compound; symmetry; system; functional; E_onset (α = 10 μm⁻¹) [eV]; R at 589 nm [%]; refractive index at 589 nm; extinction coefficient κ (λ = 589 nm); refractive index at 193 nm; extinction coefficient κ (λ = 193 nm); expt.
KCN; Cc; at 0.5 GPa; HSE06; 7.694; 4.168; 1.513; 0.000; 1.703; 0.000; KCN (cubic, Fm-3m) at ambient pressure: refractive index 1.41 (at 589 nm)